DFT results

HSEsol predicts that a neutral Ge monovacancy (V_{Ge}) in ordered Ge0.5Si0.5C (R3m) (28-atom supercell) has a computed largest energy gap near the Fermi level of 0.276 eV, a computed HOMO-LUMO energy gap ΔE_HL of 0.000 eV, a total magnetic moment per cell of 2 Bohr magnetons and a largest atomic spin magnetic moment of 0.230 Bohr magnetons.
PBEsol gives Sr2Ti2AsSbOF2(100) (I4mm) (film 6.1 angstroms in thickness) a WF of 3.10 eV.